Computed values

compound  symmetry  functional  theoretical band gap Eg [eV]
ReCoB2 (rhenium cobalt boride)  Amm2  PBEsol  0.00
ordered Si0.5Sn0.5O2  Cmmm  HSE06  4.25